Simulation summary

Formula; Space group; Functional; Mass-specific heat of formation −ΔHf/m from the RPA [kJ/g]
FeRhS4; P21/c; derived from the RPA on formation and cohesion (on r2SCAN's orbitals); 0.963
CaAsP2; P-1, no. 2; derived from the RPA on formation and cohesion (on r2SCAN's orbitals); 1.457
ordered ZnSe0.2S0.8; I-4m2, no. 119; derived from the RPA on formation and cohesion (on r2SCAN's orbitals); 1.798
Nb2S; P4/nmm, no. 129; derived from the RPA on formation and cohesion (on r2SCAN's orbitals); 0.973
CuNb2CS2; P3m1, no. 156; derived from the RPA on formation and cohesion (on r2SCAN's orbitals); 1.506
CoSeS; P213; derived from the RPA on formation and cohesion (on r2SCAN's orbitals); 0.591
FeIr4; I4/m, no. 87; derived from the RPA on formation and cohesion (on r2SCAN's orbitals); 0.06
Ti3GeC2; P6_3/mmc, no. 194; derived from the RPA on formation and cohesion (on r2SCAN's orbitals); 2.141